rev-vdW-DF2 run on reaction SiH3CH3* → CH3* + SiH3* on Ni-terminated δ-Ni2Si(100) (axes b < a < c) precovered with 2.9 PF3 per nm², cell cross-section 1.05 nm^2 (remark: this method missed its lab check on clean surfaces' barriers; the barrier may be too high, as the path starts above the reactants' lowest state; the layer rearranges into a higher form than its reference, and a lower one may exist) finished: TS energy vs. gas-phase reactant = -0.37 eV
RPBE//rev-vdW-DF2 run on Mo(PF3)6* → Mo(PF3)5* + PF3* on Mo(110) precovered with 6.8 O atoms/nm², cell cross-section 1.75 nm^2 finished: TS energy vs. gas-phase reactant = 1.92 eV
RPBE//rev-vdW-DF2 run on the reaction RuH2(PF3)4* → RuH(PF3)4* + H* on Ru(0001) precovered with 7.5 O per nm², 1.59 nm² cell finished: TS energy vs. gas-phase reactant = 2.22 eV
rev-vdW-DF2 run on reaction Ni(Me-amd)2* → Ni(Me-amd)* + Me-amd* on Ni/Si-terminated NiSi(111) precovered with 2.6 Si per nm², 1.54 nm² cell, Me-amd: N,N'-dimethylacetamidinate (remark: this method missed its lab check on clean surfaces' barriers) finished: TS energy vs. gas-phase reactant = -4.20 eV, ΔE_a,app (covered − clean), with gas-phase reference states = 0.47 eV
RPBE//rev-vdW-DF2 run on reaction Cu(dmap)2* → Cu(dmap)* + dmap* on Al-terminated θ-CuAl2(001) precovered with 2.7 C2H5 per nm², 1.83 nm² cell, dmap: 1-dimethylamino-2-propoxide (remark: the saddle has no imaginary mode on a rigid slab; the surface itself rearranges) finished: TS energy vs. gas-phase reactant = -1.55 eV
RPBE//rev-vdW-DF2 run on dissociation of adsorbed CH3OH into adsorbed CH3O and H on Rh(111) with 1.9 preadsorbed Cp ligands per nm², cell cross-section 1.57 nm^2 (remark: any barrier to entering the layer is left out) finished: TS energy vs. gas-phase reactant = 0.94 eV
optB88-vdW//rev-vdW-DF2 run on BH3(ads) → BH2(ads) + H(ads) on Ir(211) at a F precoverage of 14.6 nm⁻², cell cross-section 1.09 nm^2 (remark: the same calculation in rev-vdW-DF2 missed its lab check on clean surfaces' barriers; the layer has a lower arrangement that the search missed; the barrier may be far too high, as the path may not begin at the reactant's lowest pose; the saddle has no imaginary mode on a rigid slab; the layer rearranges into a higher form than its reference, and a lower one may exist; any barrier to entering the layer is left out; the saddle is mainly another motion than the bond's breaking) finished: TS energy vs. gas-phase reactant = -1.17 eV
RPBE//rev-vdW-DF2 run on SiH2I2* → SiHI2* + H* over Si-terminated tetragonal WSi2(112) in the presence of 9.6 CO per nm², cell cross-section 1.24 nm^2 (remark: the layer has a lower arrangement that the search missed; the surface itself rearranges; counts from the reactant's rearranged layer; the search may have missed a lower arrangement of the layer; may include a further rebuilding of the surface; the layer is metastable; only an estimate, as no saddle converged; the top lies below the separated reactants or products) finished: TS energy vs. gas-phase reactant = 1.83 eV
rev-vdW-DF2 run on the reaction AlCl3* → AlCl2* + Cl* on Al/Sc-terminated Al3Sc(111) precovered with 5.2 I per nm², 1.16 nm² cell (remark: this method missed its lab check on clean surfaces' barriers; the saddle has no imaginary mode on a rigid slab; the layer rearranges into a higher form than its reference, and a lower one may exist; any barrier to entering the layer is left out) finished: TS energy vs. gas-phase reactant = -0.64 eV
RPBE//rev-vdW-DF2 run on reaction SiH3CH3* → CH3* + SiH3* on Si-terminated IrSi(011) (axes b < a < c) precovered with 4.4 PF3 per nm², cell cross-section 1.57 nm^2 finished: TS energy vs. gas-phase reactant = 3.05 eV, ΔE_a,app (covered − clean), with gas-phase reference states = 1.16 eV
RPBE//rev-vdW-DF2 run on surface reaction SiCl4* → SiCl3* + Cl* on CoSi (100), Co/Si-terminated, carrying 1.9 EtCp per nm² beforehand, cell cross-section 1.56 nm^2 (remark: any barrier to entering the layer is left out; DFT didn't follow the whole path) finished: TS energy vs. gas-phase reactant = 1.30 eV
r²SCAN+rVV10//rev-vdW-DF2 run on the reaction Si3H8* → SiH3SiH2SiH2* + H* on Si-terminated TaSi2(10-12) precovered with 15.7 F per nm², 1.53 nm² cell (remark: the same calculation in rev-vdW-DF2 missed its lab check on clean surfaces' barriers; the layer has a lower arrangement that the search missed; the surface itself rearranges; counts from the reactant's rearranged layer; the search may have missed a lower arrangement of the layer; may include a further rebuilding of the surface) finished: TS energy vs. gas-phase reactant = 0.39 eV
rev-vdW-DF2 run on the reaction SiH2I2* → SiHI2* + H* on Si-terminated NiSi2(111) precovered with 1.7 PF3 per nm², 1.15 nm² cell (remark: this method missed its lab check on clean surfaces' barriers; any barrier to entering the layer is left out) finished: TS energy vs. gas-phase reactant = 0.00 eV
rev-vdW-DF2 run on the reaction Co(Me-amd)2* → Co(Me-amd)* + Me-amd* on Si-terminated CoSi2(111) precovered with 8.1 H per nm², 1.49 nm² cell, Me-amd: N,N'-dimethylacetamidinate (remark: this method missed its lab check on clean surfaces' barriers; the layer has a lower arrangement that the search missed; the saddle has no imaginary mode on a rigid slab) finished: TS energy vs. gas-phase reactant = -3.79 eV
RPBE//rev-vdW-DF2 run on Pt(CH2CHCH2)2* scission to Pt(CH2CHCH2)(CH2CHCH)* + H* on Si-terminated PtSi (011) (axis convention b < a < c) precovered by 17.7 Pt nm⁻², cell cross-section 1.58 nm^2 (remark: DFT didn't follow the whole path) finished: TS energy vs. gas-phase reactant = -0.07 eV
r²SCAN+rVV10//rev-vdW-DF2 run on TaCl5* dissociation into TaCl4* and Cl* on Al-terminated Al3Ta(110) with 17.2 preadsorbed H atoms per nm², cell cross-section 1.4 nm^2 (remark: the same calculation in rev-vdW-DF2 missed its lab check on clean surfaces' barriers; the surface itself rearranges; the search may have missed a lower arrangement of the layer; may include a further rebuilding of the surface; any barrier to entering the layer is left out) finished: TS energy vs. gas-phase reactant = -1.71 eV
rev-vdW-DF2 run on reaction Ru(tmm)(CO)3* → Ru(CH2C(CH)CH2)(CO)3* + H* on Al-terminated RuAl(100) precovered with 14.9 Al per nm², 1.61 nm² cell, tmm: trimethylenemethane (remark: this method missed its lab check on clean surfaces' barriers; the surface itself rearranges; the layer is metastable; a lower path, on which other bonds change too, may exist) finished: TS energy vs. gas-phase reactant = -0.10 eV
r²SCAN+rVV10//rev-vdW-DF2 run on the reaction AlI3* → AlI2* + I* on Al/Ni-terminated NiAl(110) precovered with 3.2 CH2CHCH2 per nm², 0.94 nm² cell (remark: the same calculation in rev-vdW-DF2 missed its lab check on clean surfaces' barriers; the surface itself rearranges) finished: TS energy vs. gas-phase reactant = -1.66 eV
optB88-vdW//rev-vdW-DF2 run on decomposition of SiH2Cl2* into SiH2Cl* and Cl* over Si-terminated C54 TiSi2(111) with CH3 preadsorbed at 10.3 × 10¹⁴ cm⁻², cell cross-section 1.36 nm^2 (remark: the same calculation in rev-vdW-DF2 missed its lab check on clean surfaces' barriers; the layer has a lower arrangement that the search missed; the surface itself rearranges; the layer rearranges into a lower form than its reference; may include a further rebuilding of the surface; the barrier may be too low, as DFT didn't follow the whole path) finished: TS energy vs. gas-phase reactant = 1.84 eV
RPBE//rev-vdW-DF2 run on surface reaction SiH3CH3* → SiH2CH3* + H* on silicon-terminated NbSi2(10-12) precovered with 3.9 N(CH3)2/nm², cell cross-section 1.53 nm^2 (remark: the layer rearranges into a higher form than its reference, and a lower one may exist; any barrier to entering the layer is left out) finished: TS energy vs. gas-phase reactant = 1.13 eV